Simulation summary

r2SCAN meta-GGA gives substitutional Pt on the Ti site at the maximum of the generalized stacking fault energy (GSFE) curve for 1/3[-12-10] slip on the (10-10) plane in titanium (Ti) (P6$_{3}$/mmc) (remark: this method probably overstates the magnetism) a m_Pt at the fault-plane nearest site of 0.04 μ_B and a μ(Pt) far from the fault of 0.00 μ_B.
r2SCAN meta-GGA predicts that vacancy-mediated Pt diffusion in hafnium (Hf) (P6$_{3}$/mmc) (on Hf's site, paired with a vacancy of Hf) has a magnetic moment of Pt at the transition state of 0 μ_B, a relaxation volume ΔV$_{rel}$ at the transition state of -13.9 Å3 and a closest Pt-Hf contact in the saddle-point configuration of 2.59 Å.